{"compound": "(100) silicon substrate, originally bare with buckled dimers in a p(2×2) pattern, that has taken up 10.2 × 10¹⁴ H atoms cm⁻²", "system": "recoil ejection of H from the surface, primary knock-on atom H in the topmost position, 1 H–Si bond to the slab, directed along the normal toward vacuum, 1.18 nm² cell, 0 K", "method": "RPBE on r²SCAN geometries", "remark": "the same calculation in r2SCAN missed its lab check on differences between elements' cohesive energies", "frozen-atom removal energy (to take neutral H far away with every atom frozen) [eV]": 3.34}
{"compound": "amorphous Si2N2O with NH2, OH and NH at 1.7, 3.4 and 3.4 per nm² respectively", "system": "recoil ejection of Si(OH) from the surface, Si(OH) kicked collectively along the outward normal, 1 Si–O + 2 Si–N bonds to the surface, Si depth 2.26 Å below the top atom, cell area 1.18 nm², 0 K", "method": "PBEsol on r²SCAN geometries", "remark": "not checked against measurements; a learned potential made the glass", "frozen-atom removal energy (to take neutral Si(OH) far away with every atom frozen) [eV]": 13.88}
{"compound": "reconstructed clean monoclinic HfO2(001) after O → 2 F replacement at a density of 0.9 per nm²", "system": "recoil ejection of HfF from the surface, whole-group outward normal kick of HfF (shared ligands counted), surface bonds 6 Hf-O + 1 F-Hf, Hf depth 1.42 Å below the highest atom, 1.06 nm² cell at 0 K", "method": "r²SCAN+rVV10 on r²SCAN geometries", "remark": "not checked against measurements", "frozen-atom removal energy (to take neutral HfF far away with every atom frozen) [eV]": 23.51}
{"compound": "fluorinated rutile SnO2(110), with 4.7 terminal F and 4.7 bridging F per nm²", "system": "recoil ejection of O from the surface, O atom 2.02 Å below the topmost atom, with 3 O-Sn bonds to the surface, recoil along the outward surface normal, 1.29 nm² cell, 0 K", "method": "HSE06 on r²SCAN geometries", "remark": "not checked against measurements", "frozen-atom removal energy (to take neutral O far away with every atom frozen) [eV]": 6.95}
{"compound": "S-modified Cu(110) (16.7 S nm⁻² added to the bare surface)", "system": "recoil ejection of S from the surface, topmost S, bonded to 4 Cu atoms of the slab, initial velocity along the outward normal, 0.72 nm² supercell, T = 0 K", "method": "r²SCAN+rVV10 on r²SCAN geometries", "remark": "the same calculation in r2SCAN missed its lab check on differences between elements' cohesive energies", "frozen-atom removal energy (to take neutral S far away with every atom frozen) [eV]": 5.31}
{"compound": "GaN(0001) at an F coverage of 3/4 relative to the outermost Ga atoms", "system": "recoil ejection of F from the surface, F atom 0.50 Å below the topmost atom, with 2 F-Ga bonds to the surface, recoil along the outward surface normal, 1.05 nm² cell, 0 K", "method": "RPBE on r²SCAN geometries", "remark": "not checked against measurements", "frozen-atom removal energy (to take neutral F far away with every atom frozen) [eV]": 5.40}
{"compound": "H-modified Al(111) (3.6 H nm⁻² added to the bare surface)", "system": "recoil ejection of AlH from the surface, 0.83 nm² cell, 0 K, initial velocity along the outward normal given to the whole AlH unit, which is anchored by 6 Al-Al bonds and whose Al sits 1.61 Å below the top atom", "method": "PBEsol on r²SCAN geometries", "remark": "the same calculation in r2SCAN missed its lab check on differences between elements' cohesive energies", "frozen-atom removal energy (to take neutral AlH far away with every atom frozen) [eV]": 3.35}